We ran HSE06 hybrid DFT on gold on the carbon site (Au_C) in Si₂CN₄ (space group Aea2) and found that its lowest stable charge is -3 e.
We ran r2SCAN+rVV10 on one Cl atom on free-standing graphene with a single C vacancy whose 3 rim atoms are replaced by N (at the transition state for passing through) (remark: bonds of the sheet break open) and found that its deformation energy of the sheet is 5.32 eV and its net spin moment is 0.00 μB.
We ran rev-vdW-DF2 on Sc in place of one Rh atom 2.3 Å below the Al/Rh-terminated RhAl(110) surface (remark: this method missed its lab check on pure metals) and found that its substitution energy (Sc taken from solid Sc, Rh returned to solid Rh) is 1.24 eV and its segregation energy (from the like site 4.3 Å deep, negative if this site is favored) is -1.03 eV.
We ran rev-vdW-DF2//r2SCAN+rVV10 on the ligand transfer F* + SiBr4 → Br* + SiFBr3, which hands Br to a top In atom (originally bonded to 3 O and 3 F) on In₂O₃(111) (bixbyite, Ia-3, fluorinated surface, 3.4 F/nm²) (1.78 nm² cell) (remark: r2SCAN+rVV10 missed its lab check on barriers; a higher saddle may lie on the way; a lower path may exist; the barrier may be largely the molecule's release from another site) and found that its transition-state energy (relative to the separated reactants) is 0.35 eV and its reverse barrier (from the adsorbed products) is 1.79 eV.
We ran HSE06 hybrid DFT on Ba on Hf's site next to W on Hf's site in monoclinic HfO2 (space group P21/c) (charge +1, spin 1/2, about C1 symmetry, nucleus: Hf with 8 O at 2.02 to 2.88 Å, 2.17 Å from the atom with the most spin) (remark: a lower, rearranged state exists) and found that its net spin on the atom (in its Voronoi cell) is -0.007 electrons, its net p spin on the atom (in its PAW sphere) is -0.001 electrons and its net d spin on the atom (in its PAW sphere) is -0.006 electrons.
When 2H-MoTe₂ (P63/mmc) substitutionally doped with tantalum to 2.6×10²⁰ cm⁻³ (2% of the molybdenum sites) (bulk layered crystal, periodic array of neutral dopants, at the undoped r2SCAN+rVV10 lattice, no spin-orbit coupling) is calculated with LAK on r2SCAN+rVV10 geometries (remark: the same calculation in HSE06 missed its lab check), the theoretical change in the band gap (undoped host with as many holes in jellium) is 0.000 eV.
We ran PBEsol (partly with r2SCAN force constants) + T-matrix and Boltzmann transport on a platinum interstitial (Ptᵢ) in β-Si₃N₄ (space group P6₃/m) (neutral, 1e20 defects/cm³) (remark: the same calculation in r2SCAN missed its lab check; may not be converged in the phonon mesh; the change in the bonds probably reaches beyond the atoms calculated; this method makes the pure crystal's conductivity far too high) and found that its lattice thermal conductivity at 300 K (perpendicular to c) is 56.2 W/(m K) and its lattice thermal conductivity at 300 K (along c) is 131 W/(m K).
We ran HSE06//r2SCAN+rVV10 on the reaction 1/2 Cl2(g) → Cl(surface) on Ge(111) terminated with 1 ML Cl (one per top Ge atom) and carrying an extra 4.8 Cl/nm² (1.25 nm² cell) (remark: r2SCAN+rVV10 missed its lab check on metals; a rebuilt layer, which a real surface needn't reach) and found that its mean reaction energy (from zero up to this coverage) is -0.88 eV and its mean reaction energy (from 3.2 per nm² up to this coverage) is -1.54 eV.
We ran RPBE on r2SCAN geometries on vacancy-mediated migration of scandium in Ti₂N (space group P4₂/mnm) (on Ti's site, paired with a vacancy of Ti) (remark: not checked against measurements) and found that its solute-vacancy binding energy (positive if they attract) is 0.08 eV.
When an O atom (bonded to 2 In and 1 Ga at 1.82 to 2.22 Å) in In-Ga-Zn oxide (amorphous, 4:1:1 metal atomic ratio) (defect-free, quenched sample 7) is calculated with LAK on r2SCAN geometries (remark: such values missed their lab check; a learned potential made the glass), the quadrupole coupling C_Q of ¹⁷O is 4.36 MHz.
When an In atom (bonded to 5 O and 1 H; to 6 O without the defect; 2.05 Å from the defect) at an O vacancy with one H 2.5 Å away (charge -1; as H on metal; the missing O was bonded to 2 In, 1 Ga and 1 Zn; the metals nearest to the vacant site are In at 1.6 Å, Ga at 1.7 Å, Zn at 2.3 Å, In at 2.6 Å and In at 3.5 Å) in In-Ga-Zn oxide (amorphous, 2:3:1 metal atomic ratio) is calculated with HSE06 on r2SCAN geometries (remark: such values missed their lab check, which had only other elements; a learned potential made the glass; metals trap two of the electrons, and in HSE06 such forms are almost never as stable as charge +1), the quadrupole coupling C_Q of ¹¹⁵In is -258 MHz.
We ran rev-vdW-DF2 on the reaction Rh(acac)(cod)* → Rh(cyclo[CCH2CH2CHCHCH2CH2CH])(acac)* + H* on Rh(100) (acac: acetylacetonate, cod: 1,5-cyclooctadiene) and found that its C-H distance in the transition state (breaking bond) is 1.44 Å, its magnitude of the transition state's imaginary frequency (rigid slab) is 715 cm-1, its net Bader charge on the adsorbate in the transition state is -0.41 e and its zero-point correction to the forward barrier is -0.13 eV.
We ran HSE06 hybrid DFT on rhodium on the silicon site (Rh_Si) in zircon-type HfSiO₄ (with the pure elements as reservoirs) (remark: a hybrid suits this metal reservoir poorly; not checked against measurements) and found that its formation energy with Fermi level at valence band top (charge -3) is 22.95 eV and its formation energy with Fermi level at valence band top (charge -4) is 28.79 eV.
We ran ωB97M-V/SMD//B3LYP-D4 on the Si–N bond-breaking reaction of Si(NH₂)F₂-N(SiH₃)₂ (a cluster representing silicon nitride) with F⁻ and NH₄⁺ in water (3 further explicit waters, etchant at 1 mol/L, its parts already together, associative path) (remark: this method missed its lab check) and found that its electronic energy of the fourth transition state relative to the separated reactants (H transfer) is -88.6 kJ/mol, its electronic energy of the fourth intermediate relative to the separated reactants (adduct) is -103.3 kJ/mol, its electronic energy of the fifth transition state relative to the separated reactants (Si-N breaks) is -91.8 kJ/mol and its electronic energy of the product complex relative to the separated reactants is -147.7 kJ/mol.
We ran binary-encounter-Bethe (BEB) theory on G0W0 levels//ωB97X-D3(BJ) on gaseous SbCl3(NHMe2) (name: trichloro(dimethylamine)antimony) (remark: not checked against measurements) and found that its total electron-impact ionization cross section at 70 eV is 23.9 Å², its total electron-impact ionization cross section at 100 eV is 22.7 Å², its total electron-impact ionization cross section at 200 eV is 17.4 Å², its total electron-impact ionization cross section at 500 eV is 9.94 Å² and its total electron-impact ionization cross section at 1000 eV is 5.95 Å².
When Ca on Ga's site next to Si on Ga's site in β-Ga2O3 (space group C2/m) (charge +1, spin 1/2, on the Ga site with 4 O at a mean 1.84 Å and the Ga site with 6 O at a mean 2.00 Å, about C1 symmetry, nucleus: Si with 4 O at 1.62 to 1.66 Å, part of the defect, 4.82 Å from the atom with the most spin) is calculated with r2SCAN on HSE06 geometries, the net spin on the atom (in its Voronoi cell) is 0.000 electrons.
When a regular Al-Sn bond near the interface of an amorphous Al₂O₃ film on SnO(001) (0.7 Å into the SnO from interface 1, total charge 0, reaction: Al-Sn + HF → Al-F + H-Sn) is calculated with HISS (remark: one path at one site in one model; may include a change elsewhere in the stack; more than one step, with one saddle converged; not checked against measurements), the energy of the transition state relative to the neutral site alone and HF in the gas is 1.62 eV.
We ran r2SCAN on HSE06 geometries on manganese on the aluminum site (Mn_Al) in α-Al₂O₃ (charge +1, spin 3/2, about C3 symmetry, nucleus: O with 3 Al at 1.88 to 2.02 Å and 1 Mn at 1.92 Å, 1.92 Å from the atom with the most spin, mean of 3 alike) and found that its net spin on the atom (in its Voronoi cell) is 0.001 electrons.
When an In atom (bonded to 5 O at 2.05 to 2.24 Å) in In-Ga-Zn oxide (amorphous, 10:1:1 metal atomic ratio) (defect-free, quenched sample 6) is calculated with r2SCAN with semicore states (remark: such values missed their lab check, which had only other elements; a learned potential made the glass), the quadrupole coupling C_Q of ¹¹⁵In is -145 MHz.
We ran LAK on r2SCAN geometries on an O atom (bonded to 1 In and 4 Zn; to 4 Zn without the defect; 3.46 Å from the defect) at interstitial H (charge +1; as a hydroxyl; nearest metals Zn at 2.3 Å, Zn at 2.3 Å, Zn at 2.6 Å, Zn at 2.6 Å and Zn at 2.7 Å) in In-Zn-O in the amorphous phase (In:Zn at. ratio 1:5) (remark: such values missed their lab check; a learned potential made the glass; the sign means little, as η is near 1) and found that its quadrupole coupling C_Q of ¹⁷O is 0.97 MHz.
When polar orthorhombic (Pca21) HfO2 with Al on 6.25% of the cation sites and Ta on 6.25% of the cation sites ((001) film at 0% biaxial strain, one quasi-random Hf28Al2Ta2O64 cell, uniform polarization reversal with the polar and spacer layers swapping roles) is calculated with DFT-LDA (remark: the same calculation in r2SCAN+rVV10 missed its lab check; real films switch at far lower fields), the intrinsic coercive field from the path's steepest slope (forward) is 24.1 MV/cm and the intrinsic coercive field from the path's steepest slope (backward) is 23.2 MV/cm.
We ran r2SCAN+rVV10 on the band of the Si-O stretch of O bonded to Mo and Si (mixed with the Mo-O stretch of O bonded to Mo and Si; one mode per cell) at the reacting site before the step O-MoCl3(OH)* + H2O → O-MoCl2(OH)2* + HCl (earlier: MoCl5 binds at O-H and loses Cl as HCl, then H2O replaces the grafted group's Cl with OH, releasing HCl) on OH-terminated α-cristobalite SiO₂(101) with 4.9 single Si-OH groups per nm² (1.6 nm² cell) (remark: such values missed their lab check in r2SCAN+rVV10) and found that its harmonic wavenumber is 974 cm-1 and its harmonic wavenumber with D in place of H is 975 cm-1.
When magnesium and tin co-doped GaN, rocksalt phase, at 12.5% and 12.5% of the cation sites, respectively (stress-free, one quasi-random Ga36Mg6Sn6N48 cell) is calculated with DFT (PBEsol) (remark: not checked against measurements), the lattice constant a is 4.290 Å.
When the reaction Zr(MeCp)2* → Zr(cyclo[C(CH2)CHCHCHCH])(MeCp)* + H* on Al-terminated D023-ZrAl3(110) is calculated with rev-vdW-DF2 (remark: this method missed its lab check), the activation barrier from the adsorbed reactant is 1.27 eV.